Computed values

| formula | symmetry | system | theory | result | lab value |
|---|---|---|---|---|---|
| AlB2-type UB$_2$ | - | - | r2SCAN0 | spin magnetic moment of U 1.34 μ_B | - |
| Cs2CdGe3Se8 | P212121 | on the r2SCAN+rVV10 structure | G₀W₀@HSE06 | computed minimum vertical gap between the valence and conduction bands 3.14 eV | band gap = 2.49 eV (orthorhombic) |